According to hybrid DFT (HSE06), neutral antisite Ga on the La sublattice (Ga_La) (14-fold site) in Ga2 La5 Sn1 [I4/mcm, No. 140] (calculated in a cell of 32 atoms) has a density of states within about 0.4 eV of the Fermi energy of 0.737 states/eV per atom.